First-principles data

According to B3LYP-D4/C-PCM with no outer waters, [V(C2H4O2)(OH)(H2O)4]²⁺ in aqueous solution (octahedral, triplet, ligand bound by 1 carboxyl O, protonated at carboxyl O; ligand, in any protonation state: acetate) has a O-H bond length of the most positive H of 0.972 Å, a zero-point energy of 460.1 kJ/mol and a coordination number of V of 6.

At the DFT (r2SCAN) level, an O atom (bonded to 3 Ga and 1 Zn; to 2 Ga and 1 Zn without the defect; 3.62 Å from the defect) at interstitial H (charge -1; as a hydroxyl; nearest metals Ga at 2.5 Å, Zn at 2.5 Å, Ga at 2.5 Å, Ga at 2.7 Å and Ga at 2.8 Å) in amorphous Ga-Zn oxide (Ga:Zn = 2:1) (remark: such values missed their lab check; a learned potential made the glass; metals trap two of the electrons; the sign means little, as η is near 1) shows a quadrupole coupling C_Q of ¹⁷O of 3.86 MHz and a field-gradient asymmetry η of 0.92.

According to HSE06 on r²SCAN geometries, an O atom (bonded to 2 In and 1 Ga at 1.89 to 2.19 Å) in amorphous indium gallium oxide with an atomic In:Ga ratio of 3:1 (undefected host, quenched structure no. 8) (remark: such values missed their lab check; a learned potential made the glass) has a quadrupole coupling C_Q of ¹⁷O of 3.44 MHz.

According to RPBE//r²SCAN+rVV10, the reaction HBr(g) → HBr(surface, split or whole) on pristine (2×2) adatom–rest-atom Si(111) slab after HBr adsorption at 5.9 per nm² (1.53 nm^2 surface supercell) (remark: r2SCAN+rVV10 missed its lab check on metals; a rebuilt layer, which a real surface needn't reach) has a mean reaction energy (from zero up to this coverage) of -1.68 eV and a mean reaction energy (from 3.9 per nm² up to this coverage) of -0.70 eV.

According to HSE06 on r²SCAN geometries, an In atom (bonded to 5 O; 3.60 Å from the defect) at an O vacancy holding one H (charge +1; as H on metal; the missing O was bonded to 4 Zn; nearest metals Zn at 1.9 Å, Zn at 2.0 Å, Zn at 2.1 Å, Zn at 2.1 Å and Zn at 3.5 Å) in amorphous indium zinc oxide with an atomic In:Zn ratio of 1:5 (remark: such values missed their lab check, which had only other elements; a learned potential made the glass) has a quadrupole coupling C_Q of ¹¹⁵In of -163 MHz.

According to hybrid DFT (HSE06), an In vacancy near the interface of amorphous HfO2 on amorphous In2O3 (3.0 Å into the amorphous In2O3 from interface 1) (remark: one site in one model; one charge is only metastable; the glass itself may hold the carrier; includes a wider rearrangement of the stack; this method missed its lab check) has a transition level above valence band of amorphous In2O3 (-1/-2) of 2.82 eV and a transition level above valence band of amorphous In2O3 (-1/-3) of 2.08 eV.

According to rev-vdW-DF2, an ordered monolayer of the carboxylic acid C8H8O2 (R-COOH → RCOO* + ½ H2, R = benzyl) on clean Cu(100) single-crystal surface (remark: this kind of calculation missed its lab check) has a packing density with the lowest energy per molecule (out of 3.94, 4.51 and 5.26) of 3.94 molecules/nm².

At the rev-vdW-DF2 level, Ru(MeCp)2 adsorbed on Ru(0001) precovered with 1.3 (MeCp) per nm² (cell cross-section 1.59 nm^2) (remark: this method missed its lab check on clean surfaces) shows an adsorption energy (negative if bound) of -0.99 eV and a change in adsorption energy from the clean surface (positive if weaker) of 0.31 eV.

According to DFT-PBEsol, antimony atoms randomly occupying silicon lattice sites in titanium disilicide (space group Fddd) (concentration 4% on the silicon sublattice, 2.9 per 100 sites overall) has a density of states at the Fermi level of 0.36 states/(eV atom).

At the HSE06-D3(BJ)//r²SCAN+rVV10 level, the etch step (*O)3Si(NH2) + HCl(g) → (*O)3SiCl + NH3(g) (HCl replacing NH2) on α-cristobalite SiO2(101) with 4.9 single silanols per nm² (1.63 nm² cell) (remark: not checked against measurements; a proton is already shared or passed in the adsorbed state) shows an adsorption energy before reaction (negative if bound) of -0.86 eV.

According to B3LYP-D4/C-PCM, the first intermediate in the aqueous cleavage of the Ge-Ge bond of Ge(OGeH3)3-GeH3 (a cluster model of germanium under its native oxide) by HF2⁻ (3 further explicit waters, etchant at 1 mol/L, associative path; at this point: adduct) has a Ge-Ge distance (bond to the leaving group) of 2.430 Å, a Ge-F distance (new bond) of 1.991 Å and an angle between the new bond and the bond to the leaving group of 92 degrees.

At the harmonic transition-state theory on rev-vdW-DF2 level, cyclo[CH(SiI2)CHCHCHCH]* → cyclo[CH(SiI)CHCHCHCH]* + I* over Si-terminated HfSi(210) in the b < c < a axis setting (remark: this method missed its lab check on barriers) shows a log10 of the forward rate constant in s⁻¹ (200 °C) of 12.3, a log10 of the forward rate constant in s⁻¹ (300 °C) of 12.3, a log10 of the forward rate constant in s⁻¹ (400 °C) of 12.3 and a log10 of the backward rate constant in s⁻¹ (300 °C, per site at unit coverages) of 10.9.

At the DFT (r2SCAN) level, an In atom (bonded to 5 O; 2.58 Å from the defect) at interstitial H (charge -1; as a hydroxyl; nearest metals Zn at 2.3 Å, In at 2.6 Å, Ga at 2.8 Å, In at 2.9 Å and Zn at 3.0 Å) in amorphous In-Ga-Zn oxide (In:Ga:Zn = 5:1:3) (remark: such values missed their lab check, which had only other elements; a learned potential made the glass; it may ionize in a larger cell; metals trap two of the electrons, and in HSE06 such forms are almost never as stable as charge +1) shows a quadrupole coupling C_Q of ¹¹⁵In of -192 MHz and a field-gradient asymmetry η of 0.55.

According to DFT (r2SCAN), the Co_Ni substitution at the CSL Σ9 (221)[1-10] symmetric tilt boundary in NiAl (CsCl structure) (1 solute atom per 0.74 nm²) (remark: not checked against measurements; the cut leaves faces that lie above the crystal's plain ones) has a Rice-Wang change in the work of separation per solute atom (negative if embrittling) (solute left where the cleavage finds it) of 0.00 eV, a change in the work of separation per area (solute left where the cleavage finds it) of 0.00 J/m² and a free-surface segregation energy from a substitutional site in bulk NiAl (negative if bound) (solute left where the cleavage finds it) of 0.18 eV.

According to hybrid DFT (HSE06), Ga on Sn's site next to N on O's site in rutile SnO2 (space group P42/mnm) (charge -1, spin 1/2, about C2v symmetry, nucleus: O with 2 Sn at 2.03 to 2.04 Å and 1 Ga at 2.04 Å, 2.85 Å from the atom with the most spin, mean of 4 alike) has a principal ¹⁷O hyperfine value (smallest in size) of 0.36 MHz, a principal ¹⁷O hyperfine value (middle in size) of 0.53 MHz, a principal ¹⁷O hyperfine value (largest in size) of -5.00 MHz and a core-polarization part of the isotropic ¹⁷O hyperfine coupling of 1.16 MHz.

According to DFT (r2SCAN), In migration by the vacancy mechanism in RuSi (space group Pm-3m) (on Ru's site, paired with a vacancy of Ru, rich limits set by the pure elements or spontaneous vacancies, ignoring other compounds) (remark: this method missed its lab check; may not be converged with the cell's size; diffusion in real samples may be far faster) has an activation energy of diffusion with equilibrium vacancies (Ru-rich) of 3.92 eV and an activation energy of diffusion with equilibrium vacancies (Si-rich) of 3.65 eV.